First-principles data

r²SCAN+rVV10 run on H3SiNMe2 adsorbed on the clean Mo(110) surface, coverage 0.89 per nm², intact (remark: at best metastable, as a reacted form is lower in r2SCAN+rVV10) finished: minimum Si-Mo distance between adsorbate Si and surface Mo = 2.54 Å, minimum N-Mo distance between adsorbate N and surface Mo = 2.30 Å, minimum H-Mo distance between adsorbate H and surface Mo = 1.82 Å, largest Si-H bond length change upon adsorption = 0.229 Å, largest Si-N bond length change upon adsorption = 0.127 Å, largest C-N bond length change upon adsorption = 0.024 Å
rev-vdW-DF2 run on adsorbed cyclo-CH(SiI2)CHCHCHCH on hexagonal MoSi2(10-11) with Si termination (remark: the surface itself rearranges; some starts fell apart, so it may be short-lived) finished: nearest surface Mo distance from adsorbate Si = 2.60 Å, minimum Si-Si bond length between adsorbate and surface = 2.68 Å, nearest surface Si distance from adsorbate C = 1.93 Å, longest I-Si bond length in the adsorbate = 2.60 Å, Si–C bond length in the adsorbate = 1.94 Å, length of the longest C-C bond within the adsorbed species = 1.55 Å